crystal & space group & system & experimental value & theory & calculated band gap [eV] \\
\hline
VCr2 & #139 & - & - & PBEsol & 0.00 \\
Na2ZrCl6 & #87 & - & - & GW (G0W0@PBE) & 6.24 \\
TlO3Cl & R3m & - & - & B3PW91 & 6.08 \\
Zr3S3Se2Te & #8 & -1.5% biaxial strain in the (001) plane & - & vdW-DF-cx & 0.00 \\
MgZnSe2 & R3m & +1.5% biaxial strain in the (0001) plane & - & HSE06 & 2.58 \\
Mg2CdZnTe4 & #115 & - & - & TASK & 2.90 \\
ZrTa3Ge2 & #107 & - & - & HSE06 & 0.00 \\
Mo7Ir & I4/mmm & - & - & HSE06 & 0.00 \\
BaSr2CaSe4 & #65 & -0.75% biaxial strain in the (010) plane & - & TPSSh & 2.67 \\
stannite-type Cu2ZnGeS4 & - & - & band gap 2.25 eV (stannite, 300 K, direct) & HSE06 & 1.70 \\
NbWGe2Si2 & #99 & - & - & HSE03+SOC & 0.00 \\
SrAl2GaGe & #44 & - & - & r²SCAN & 0.00 \\